DFT results

Formula & Case & Method & C 2p character of the excess-electron orbital in the relaxed anion [%] & Mn 3d character of the excess-electron orbital in the relaxed anion [%] & O 2p character of the excess-electron orbital in the relaxed anion [%] & C 2s character of the excess-electron orbital in the relaxed anion [%] & Share of the attached electron's orbital in the relaxed anion not accounted for by the isolated atoms' occupied shells [%] & Root-mean-square (RMS) radius of the orbital occupied by the extra electron in the geometry-optimized anion [angstrom] \\
\hline
gaseous MnEt(CO)5 & name: pentacarbonyl(ethyl)manganese & ωB97M-V//ωB97X-D3(BJ) & 40 & 27 & 21 & 7 & 5 & 2.0 \\